The etch step (*O)SiF3 + Cl(g) → *O• + SiClF3(g) (Cl• breaking the last Si-O back bond, from the Si side; once the site has reacted with 1 HF) on low quartz SiO2(0001) with 9.7 F per square nanometre (in-plane supercell area: 1.44 nm2) was studied in HSE06-D3(BJ)//r2SCAN+rVV10 (remark: this method missed its lab check on barriers; semilocal DFT tends to lower or remove radicals' barriers), where its E(TS) − E(adsorbed state) equals 1.63 eV, its reverse reaction barrier with the products still adsorbed equals 0.51 eV and its overall barrier including desorption (largest rise from any state to a later one) equals 1.63 eV.
The etch step (*Ge)GeF3 + HF(g) + H2O(g) → *GeH + GeF4(g) + H2O(g) (HF breaking the last Ge-Ge back bond, with H2O as the proton's relay; once the site has reacted with 2 HF) on hydrogen-terminated germanium (111) with one Ge-H bond per top-layer atom (lateral cell size: 1.25 nm²) was studied in RPBE//r2SCAN+rVV10 (remark: r2SCAN+rVV10 missed its lab check on barriers; a barrierless path may exist; a lower path may exist; other bonds change too), where its E_act (adsorbed reactants → TS) equals 2.32 eV and its ETS (relative to separated reactants) equals 1.99 eV.